Simulation summary

HSE06 on r2SCAN geometries run on InGaZnO4 (amorphous, low density, 5.24 g/cm³), O atom (bonded to 2 Ga and 1 Zn; 3.88 Å from the defect) at an O vacancy holding one H (charge +1; as H on metal; the missing O was bonded to 2 Ga and 1 Zn; nearest metals Ga at 1.7 Å, Ga at 1.8 Å, Zn at 3.4 Å, Ga at 3.9 Å and In at 3.9 Å) (remark: such values missed their lab check; a learned potential made the glass) finished: ¹⁷O C_Q = 5.58 MHz